Simulation summary

PbHf0.25Ti0.75O3/strontium stannate heterojunction, strained to BaHf0.25Ti0.75O3 (001) | a dielectric-dependent hybrid with spin–orbit coupling (remark: this method failed a lab check: barrier for electrons) | band offset CBM(SrSnO3) − CBM(PbHf0.25Ti0.75O3) 0.214 eV
In0.375Ga0.625As/In0.375Al0.625As0.75P0.25 heterojunction, strained to In0.375Ga0.625As (001) | HSE06 with spin–orbit coupling | band offset CBM(In0.375Al0.625As0.75P0.25) − CBM(In0.375Ga0.625As) 0.761 eV | band offset VBM(In0.375Ga0.625As) − VBM(In0.375Al0.625As0.75P0.25) 0.380 eV | theoretical band gap Eg of In0.375Ga0.625As 0.743 eV | theoretical band gap Eg of In0.375Al0.625As0.75P0.25 1.88 eV
In0.1875Ga0.8125As0.6875Sb0.3125/GaAs0.4375Sb0.5625 heterojunction, strained to InP (001) | HSE06 with spin–orbit coupling | band offset CBM(GaAs0.4375Sb0.5625) − CBM(In0.1875Ga0.8125As0.6875Sb0.3125) 0.279 eV | band offset VBM(In0.1875Ga0.8125As0.6875Sb0.3125) − VBM(GaAs0.4375Sb0.5625) -0.155 eV | theoretical band gap Eg of In0.1875Ga0.8125As0.6875Sb0.3125 0.569 eV | theoretical band gap Eg of GaAs0.4375Sb0.5625 0.693 eV
ZnO/Cd0.1875Zn0.8125O on Cd0.25Zn0.75O(0001) | HSE06 with spin–orbit coupling | band offset CBM(Cd0.1875Zn0.8125O) − CBM(ZnO) -0.382 eV | theoretical band gap Eg of ZnO 2.47 eV | theoretical band gap Eg of Cd0.1875Zn0.8125O 1.97 eV
In0.25Al0.3125Ga0.4375N/AlN on Al0.3125Ga0.6875N(0001) | HSE06 with spin–orbit coupling | band offset CBM(AlN) − CBM(In0.25Al0.3125Ga0.4375N) 1.75 eV | theoretical band gap Eg of In0.25Al0.3125Ga0.4375N 2.90 eV | theoretical band gap Eg of AlN 5.25 eV
In0.4375Ga0.5625Sb/In0.4375Al0.4375Ga0.125Sb heterojunction, strained to In0.25Al0.75Sb (001) | HSE06 with spin–orbit coupling | band offset CBM(In0.4375Al0.4375Ga0.125Sb) − CBM(In0.4375Ga0.5625Sb) 0.488 eV | band offset VBM(In0.4375Ga0.5625Sb) − VBM(In0.4375Al0.4375Ga0.125Sb) 0.185 eV | theoretical band gap Eg of In0.4375Ga0.5625Sb 0.256 eV | theoretical band gap Eg of In0.4375Al0.4375Ga0.125Sb 0.930 eV
Al0.875Ga0.125N/aluminum nitride heterojunction, strained to Al0.375Ga0.625N (10−10) | HSE06 with spin–orbit coupling | band offset CBM(AlN) − CBM(Al0.875Ga0.125N) 0.211 eV | theoretical band gap Eg of Al0.875Ga0.125N 5.02 eV | theoretical band gap Eg of AlN 5.37 eV
calcium stannate/La0.5Y0.5LuO3 heterojunction, strained to PrScO3 (001) | a dielectric-dependent hybrid with spin–orbit coupling (remark: this method failed a lab check: barrier for electrons) | band offset CBM(La0.5Y0.5LuO3) − CBM(CaSnO3) 3.24 eV
Zn0.0625Cd0.9375Se/Hg0.1875Cd0.3125Mg0.5Se heterojunction, strained to Zn0.375Cd0.625Se (001) | HSE06 with spin–orbit coupling | band offset CBM(Hg0.1875Cd0.3125Mg0.5Se) − CBM(Zn0.0625Cd0.9375Se) 0.261 eV | band offset VBM(Zn0.0625Cd0.9375Se) − VBM(Hg0.1875Cd0.3125Mg0.5Se) 0.270 eV | theoretical band gap Eg of Zn0.0625Cd0.9375Se 1.38 eV | theoretical band gap Eg of Hg0.1875Cd0.3125Mg0.5Se 1.91 eV
Zn0.3125Cd0.6875Se/Zn0.5Mg0.5Se heterojunction, strained to Zn0.5Mg0.5Se (001) | HSE06 with spin–orbit coupling | band offset CBM(Zn0.5Mg0.5Se) − CBM(Zn0.3125Cd0.6875Se) 0.833 eV | band offset VBM(Zn0.3125Cd0.6875Se) − VBM(Zn0.5Mg0.5Se) 0.503 eV | theoretical band gap Eg of Zn0.3125Cd0.6875Se 1.53 eV | theoretical band gap Eg of Zn0.5Mg0.5Se 2.86 eV
germanium/Si0.71875Ge0.28125 heterojunction, strained to Si (001) | HSE06 with spin–orbit coupling | band offset CBM(Si0.71875Ge0.28125) − CBM(Ge) -0.306 eV | band offset VBM(Ge) − VBM(Si0.71875Ge0.28125) 0.766 eV | theoretical band gap Eg of Ge 0.455 eV | theoretical band gap Eg of Si0.71875Ge0.28125 0.915 eV
In0.75Ga0.25As/In0.25Al0.75As0.625Sb0.375 heterojunction, strained to InP (001) | HSE06 with spin–orbit coupling | band offset CBM(In0.25Al0.75As0.625Sb0.375) − CBM(In0.75Ga0.25As) 1.10 eV | band offset VBM(In0.75Ga0.25As) − VBM(In0.25Al0.75As0.625Sb0.375) -0.0490 eV | theoretical band gap Eg of In0.75Ga0.25As 0.448 eV | theoretical band gap Eg of In0.25Al0.75As0.625Sb0.375 1.50 eV
In0.5625Ga0.4375As/In0.375Al0.625As0.875Sb0.125 on InAs(001) | HSE06 with spin–orbit coupling | band offset CBM(In0.375Al0.625As0.875Sb0.125) − CBM(In0.5625Ga0.4375As) 0.679 eV | band offset VBM(In0.5625Ga0.4375As) − VBM(In0.375Al0.625As0.875Sb0.125) 0.146 eV | theoretical band gap Eg of In0.5625Ga0.4375As 0.208 eV | theoretical band gap Eg of In0.375Al0.625As0.875Sb0.125 1.03 eV
In0.1875Al0.8125As/GaSb on In0.625Al0.375As(001) | HSE06 with spin–orbit coupling | band offset CBM(GaSb) − CBM(In0.1875Al0.8125As) 0.155 eV | band offset VBM(In0.1875Al0.8125As) − VBM(GaSb) -1.15 eV | theoretical band gap Eg of In0.1875Al0.8125As 1.68 eV | theoretical band gap Eg of GaSb 0.688 eV
GaP0.375Sb0.625/GaAs0.5625Sb0.4375 heterojunction, strained to GaAs (001) | HSE06 with spin–orbit coupling | band offset CBM(GaAs0.5625Sb0.4375) − CBM(GaP0.375Sb0.625) -0.107 eV | band offset VBM(GaP0.375Sb0.625) − VBM(GaAs0.5625Sb0.4375) 0.0539 eV | theoretical band gap Eg of GaP0.375Sb0.625 0.919 eV | theoretical band gap Eg of GaAs0.5625Sb0.4375 0.866 eV
GaAs0.3125Sb0.6875/AlAs0.75Sb0.25 on InP(001) | HSE06 with spin–orbit coupling | band offset CBM(AlAs0.75Sb0.25) − CBM(GaAs0.3125Sb0.6875) 0.0597 eV | band offset VBM(GaAs0.3125Sb0.6875) − VBM(AlAs0.75Sb0.25) 0.788 eV | theoretical band gap Eg of GaAs0.3125Sb0.6875 0.652 eV | theoretical band gap Eg of AlAs0.75Sb0.25 1.50 eV
GaAs0.4375Sb0.5625/AlAs0.9375Sb0.0625 heterojunction, strained to In0.125Al0.875As (001) | HSE06 with spin–orbit coupling | band offset CBM(AlAs0.9375Sb0.0625) − CBM(GaAs0.4375Sb0.5625) -0.0777 eV | band offset VBM(GaAs0.4375Sb0.5625) − VBM(AlAs0.9375Sb0.0625) 1.12 eV | theoretical band gap Eg of GaAs0.4375Sb0.5625 0.786 eV | theoretical band gap Eg of AlAs0.9375Sb0.0625 1.83 eV
In0.6875Ga0.3125As/aluminum antimonide heterojunction, strained to GaSb (110) | HSE06 with spin–orbit coupling | band offset CBM(AlSb) − CBM(In0.6875Ga0.3125As) 1.49 eV | band offset VBM(In0.6875Ga0.3125As) − VBM(AlSb) -0.139 eV | theoretical band gap Eg of In0.6875Ga0.3125As 0.0788 eV | theoretical band gap Eg of AlSb 1.43 eV
germanium/In0.0625Ga0.9375P0.3125Sb0.6875 heterojunction, strained to In0.75Al0.25P (110) | HSE06 with spin–orbit coupling (remark: this method failed a lab check: barrier for electrons) | band offset CBM(In0.0625Ga0.9375P0.3125Sb0.6875) − CBM(Ge) 0.466 eV
In0.75Ga0.25As0.8125Sb0.1875/In0.625Al0.375As0.75Sb0.25 on InAs(001) | HSE06 with spin–orbit coupling | band offset CBM(In0.625Al0.375As0.75Sb0.25) − CBM(In0.75Ga0.25As0.8125Sb0.1875) 0.461 eV | band offset VBM(In0.75Ga0.25As0.8125Sb0.1875) − VBM(In0.625Al0.375As0.75Sb0.25) 0.0877 eV | theoretical band gap Eg of In0.75Ga0.25As0.8125Sb0.1875 0.164 eV | theoretical band gap Eg of In0.625Al0.375As0.75Sb0.25 0.713 eV
In0.4375Ga0.5625As/In0.75Al0.25As heterojunction, strained to In0.5Al0.5As (001) | HSE06 with spin–orbit coupling | band offset CBM(In0.75Al0.25As) − CBM(In0.4375Ga0.5625As) 0.167 eV | band offset VBM(In0.4375Ga0.5625As) − VBM(In0.75Al0.25As) 0.0692 eV | theoretical band gap Eg of In0.4375Ga0.5625As 0.645 eV | theoretical band gap Eg of In0.75Al0.25As 0.881 eV
Al0.1875Ga0.8125N/Al0.5Ga0.5N heterojunction, strained to Al0.1875Ga0.8125N (0001) | HSE06 with spin–orbit coupling | band offset CBM(Al0.5Ga0.5N) − CBM(Al0.1875Ga0.8125N) 0.361 eV | theoretical band gap Eg of Al0.1875Ga0.8125N 3.60 eV | theoretical band gap Eg of Al0.5Ga0.5N 4.20 eV
GaAs0.5Sb0.5/In0.5Al0.125Ga0.375As heterojunction, strained to InP (001) | HSE06 with spin–orbit coupling | band offset CBM(In0.5Al0.125Ga0.375As) − CBM(GaAs0.5Sb0.5) -0.353 eV | band offset VBM(GaAs0.5Sb0.5) − VBM(In0.5Al0.125Ga0.375As) 0.436 eV | theoretical band gap Eg of GaAs0.5Sb0.5 0.741 eV | theoretical band gap Eg of In0.5Al0.125Ga0.375As 0.825 eV
In0.625Ga0.375As/In0.3125Al0.6875As0.5625Sb0.4375 heterojunction, strained to InP (001) | HSE06 with spin–orbit coupling | band offset CBM(In0.3125Al0.6875As0.5625Sb0.4375) − CBM(In0.625Ga0.375As) 1.02 eV | band offset VBM(In0.625Ga0.375As) − VBM(In0.3125Al0.6875As0.5625Sb0.4375) -0.168 eV | theoretical band gap Eg of In0.625Ga0.375As 0.536 eV | theoretical band gap Eg of In0.3125Al0.6875As0.5625Sb0.4375 1.38 eV